Calculated properties

Calculations on the Hg_Mg defect in MgO (magnesia) (spin state with total moment 2 μB for defect charge +2 and 1 μB for defect charge +1) with DD-r²SCAN (remark: such barriers missed their lab check, and real ones can be far lower) yield a classical hole capture barrier at charge +1 from the configuration coordinate diagram of 0.04 eV and a Marcus hole-capture barrier, q = +1 of 0.02 eV. Calculations on B on Si's site next to Si on N's site in beta-Si3N4 (P63/m) (on the N site with 3 Si neighbours at a mean 1.73 Å, net spin 1 μB at charge -1 and 0 μB at charge -2, in a metastable form at charge -2) with HISS (remark: one charge is never the lowest (negative U); the same atoms are lower as another defect; such barriers missed their lab check, and real ones can be far lower) yield a classical e⁻ capture barrier (CCD curve crossing, q_initial = -1) of 0.02 eV and a nonradiative electron capture barrier in the Marcus approximation, charge state -1 before capture of 0.02 eV. Calculations on In on Sn's site in rutile SnO2 (P42/mnm) (net spin 1 μB at charge 0 and 0 μB at charge -1) with HISS (remark: such barriers missed their lab check, and real ones can be far lower) yield a classical e⁻ capture barrier (CCD curve crossing, q_initial = 0) of 0.36 eV, a nonradiative electron capture barrier in the Marcus approximation, charge state 0 before capture of 0.39 eV, a classical hole capture barrier at charge -1 from the configuration coordinate diagram of 0.00 eV and a Marcus hole-capture barrier, q = -1 of 0.01 eV. With HISS, we obtain for Sn on Hf's site next to interstitial H in monoclinic HfO2 (P21/c) (net spin 1 μB at charge -2 and 0 μB at charge -3) (remark: one charge is never the lowest (negative U); the pair isn't bound at some charges; such barriers missed their lab check, and real ones can be far lower) a classical e⁻ capture barrier (CCD curve crossing, q_initial = -2) of 0.01 eV and a nonradiative electron capture barrier in the Marcus approximation, charge state -2 before capture of 0.01 eV. Calculations on the Cr_Zn defect in ZnSe (zinc(II) selenide) (spin state with total moment 3 μB for defect charge +1 and 4 μB for defect charge 0) with DD-r²SCAN (remark: from an extrapolated curve; such barriers missed their lab check, and real ones can be far lower) yield a classical e⁻ capture barrier (CCD curve crossing, q_initial = +1) of 2.35 eV and a classical hole capture barrier at charge 0 from the configuration coordinate diagram of 0.08 eV. With HISS, we obtain for La on Hf's site in HfSiO4 (I41/amd) (net spin 1 μB at charge 0 and 0 μB at charge -1) (remark: the carrier changes its orbital on the way; from an extrapolated curve; such barriers missed their lab check, and real ones can be far lower) a classical hole capture barrier at charge -1 from the configuration coordinate diagram of 0.06 eV. With DD-r²SCAN, we obtain for the K_Ga defect in monoclinic gallia (Ga site type: 4 × O at mean 1.84 Å, spin polarization 4 μB at q = +2 and 3 μB at q = +1, metastable minimum used for q = +1) (remark: the same atoms are lower as another defect; the spin is unsure; from an extrapolated curve; such barriers missed their lab check, and real ones can be far lower) a classical e⁻ capture barrier (CCD curve crossing, q_initial = +2) of 1.83 eV. Calculations on the B_N defect in zinc-blende boron nitride (spin state with total moment 1 μB for defect charge -1 and 0 μB for defect charge -2) with DFT-HSE06 (remark: the carrier changes its orbital on the way; such barriers missed their lab check, and real ones can be far lower) yield a classical e⁻ capture barrier (CCD curve crossing, q_initial = -1) of 0.45 eV and a nonradiative electron capture barrier in the Marcus approximation, charge state -1 before capture of 0.46 eV. With DFT-r2SCAN, we obtain for N on O's site next to Zn on Ga's site in InGaZnO4 (P2/m) (with its cations ordered, on the O site with 2 Ga + 2 Zn neighbours at a mean 1.99 Å, net spin 2 μB at charge +2 and 1 μB at charge +1, in a metastable form at charge +2) (remark: one charge is never the lowest (negative U); from an extrapolated curve; such barriers missed their lab check, and real ones can be far lower) a classical e⁻ capture barrier (CCD curve crossing, q_initial = +2) of 0.03 eV, a nonradiative electron capture barrier in the Marcus approximation, charge state +2 before capture of 0.08 eV and a Marcus hole-capture barrier, q = +1 of 0.16 eV. With DFT-HSE06, we obtain for the N_O defect in bixbyite indium sesquioxide (spin state with total moment 0 μB for defect charge +5 and 1 μB for defect charge +4) (remark: it has rearranged away from the named sites; an unsure charge correction; the same atoms are lower as another defect; the host also self-traps holes; such barriers missed their lab check, and real ones can be far lower) a classical hole capture barrier at charge +4 from the configuration coordinate diagram of 0.27 eV and a Marcus hole-capture barrier, q = +4 of 0.26 eV. With DD-r²SCAN, we obtain for a vanadium-on-titanium substitution in rutile (titania) (spin state with total moment 1 μB for defect charge 0 and 2 μB for defect charge -1) (remark: depends on the cell's size; from an extrapolated curve; such barriers missed their lab check, and real ones can be far lower) a classical e⁻ capture barrier (CCD curve crossing, q_initial = 0) of 0.01 eV. Calculations on the Sb_Y defect in C-type yttrium(III) oxide (6-fold O-coordinated Y site, mean distance 2.28 Å, total magnetic moment 1 μB for q = +1 and 0 μB for q = 0) with DD-r²SCAN (remark: one charge is never the lowest (negative U); such barriers missed their lab check, and real ones can be far lower) yield a classical e⁻ capture barrier (CCD curve crossing, q_initial = +1) of 0.88 eV and a nonradiative electron capture barrier in the Marcus approximation, charge state +1 before capture of 0.63 eV. With DFT-HSE06, we obtain for the Mo_i defect in sapphire (aluminium oxide) (spin state with total moment 1 μB for defect charge -1 and 0 μB for defect charge -2) (remark: one charge is never the lowest (negative U); such barriers missed their lab check, and real ones can be far lower) a classical e⁻ capture barrier (CCD curve crossing, q_initial = -1) of 0.03 eV and a nonradiative electron capture barrier in the Marcus approximation, charge state -1 before capture of 0.03 eV. Calculations on H_i-Si_Ga in GaN (gallium(III) nitride) (spin state with total moment 1 μB for defect charge +1 and 0 μB for defect charge 0) with HISS (remark: one charge is never the lowest (negative U); the pair isn't bound at some charges; such barriers missed their lab check, and real ones can be far lower) yield a classical e⁻ capture barrier (CCD curve crossing, q_initial = +1) of 0.21 eV, a nonradiative electron capture barrier in the Marcus approximation, charge state +1 before capture of 0.19 eV, a classical hole capture barrier at charge 0 from the configuration coordinate diagram of 0.05 eV and a Marcus hole-capture barrier, q = 0 of 0.02 eV. Calculations on Mg_Si-Mg_Si in 4H-silicon carbide (Si h site and Si k site, spin polarization 2 μB at q=0, 3 μB at q=-1, metastable atomic arrangement at q=-1) with HISS (remark: the spin is unsure; may be a broken-symmetry spin state; from an extrapolated curve; such barriers missed their lab check, and real ones can be far lower) yield a classical hole capture barrier at charge -1 from the configuration coordinate diagram of 0.24 eV. Calculations on Ge on Si's site next to Pt on Si's site in diamond cubic Si (Fd-3m) (net spin 1 μB at charge +1 and 0 μB at charge 0) with DFT-r2SCAN (remark: the spin is unsure; the pair isn't bound at some charges; the carrier changes its orbital on the way; from an extrapolated curve; such barriers missed their lab check, and real ones can be far lower) yield a classical hole capture barrier at charge 0 from the configuration coordinate diagram of 0.05 eV. With DFT-r2SCAN, we obtain for P_Si-C_O in quartz (silicon dioxide) (P3221) (spin state with total moment 1 μB for defect charge 0 and 0 μB for defect charge -1) (remark: from an extrapolated curve; such barriers missed their lab check, and real ones can be far lower) a classical hole capture barrier at charge -1 from the configuration coordinate diagram of 2.05 eV. Calculations on the N_O defect in HfZrO4 (HZO) (Pc) (2Hf+2Zr-coordinated O site (mean 2.19 Å), net spin polarization 1 μB in the 0 charge state and 0 μB in the -1 charge state, 0 state taken in its metastable configuration) with DFT-HSE06 (remark: one charge is never the lowest (negative U); such barriers missed their lab check, and real ones can be far lower) yield a classical e⁻ capture barrier (CCD curve crossing, q_initial = 0) of 1.61 eV and a nonradiative electron capture barrier in the Marcus approximation, charge state 0 before capture of 1.75 eV. Calculations on the Au_Si defect in zinc-blende SiGe (F-43m) (alloy with ordered site occupancy, spin-only moment 0 μ_B at charge state -1, 1 μ_B at charge state -2) with DFT-r2SCAN (remark: the spin is unsure; the same atoms are lower as another defect; one charge would lose its carrier to a band; such barriers missed their lab check, and real ones can be far lower) yield a classical e⁻ capture barrier (CCD curve crossing, q_initial = -1) of 0.03 eV, a nonradiative electron capture barrier in the Marcus approximation, charge state -1 before capture of 0.03 eV and a Marcus hole-capture barrier, q = -2 of 1.59 eV. Calculations on Ag on Ti's site in tetragonal SrTiO3 (I4/mcm) (net spin 1 μB at charge 0 and 2 μB at charge -1) with HISS (remark: one charge is never the lowest (negative U); the carrier changes its orbital on the way; depends on the cell's size; may include a distortion of the host itself; from an extrapolated curve; such barriers missed their lab check, and real ones can be far lower) yield a classical hole capture barrier at charge -1 from the configuration coordinate diagram of 0.00 eV. Calculations on Ag on Al's site in wurtzite AlN (P63mc) (net spin 2 μB at charge 0 and 1 μB at charge -1) with HISS (remark: from an extrapolated curve; such barriers missed their lab check, and real ones can be far lower) yield a classical hole capture barrier at charge -1 from the configuration coordinate diagram of 1.11 eV. With DFT-r2SCAN, we obtain for Va_Ga-Si_As in GaAs (gallium(III) arsenide) (spin state with total moment 1 μB for defect charge -1 and 0 μB for defect charge -2) (remark: one charge is never the lowest (negative U); depends on the cell's size; such barriers missed their lab check, and real ones can be far lower) a classical e⁻ capture barrier (CCD curve crossing, q_initial = -1) of 0.56 eV, a nonradiative electron capture barrier in the Marcus approximation, charge state -1 before capture of 1.19 eV and a Marcus hole-capture barrier, q = -2 of 0.24 eV. With HISS, we obtain for Va_C-Si_C in diamond (carbon) (spin state with total moment 1 μB for defect charge +1 and 2 μB for defect charge 0) (remark: such barriers missed their lab check, and real ones can be far lower) a classical hole capture barrier at charge 0 from the configuration coordinate diagram of 0.01 eV and a Marcus hole-capture barrier, q = 0 of 0.01 eV. With HISS, we obtain for Sn on Zn's site in wurtzite ZnO (P63mc) (net spin 0 μB at charge +2 and 1 μB at charge +1) (remark: from an extrapolated curve; such barriers missed their lab check, and real ones can be far lower) a classical e⁻ capture barrier (CCD curve crossing, q_initial = +2) of 0.01 eV and a nonradiative electron capture barrier in the Marcus approximation, charge state +2 before capture of 0.02 eV.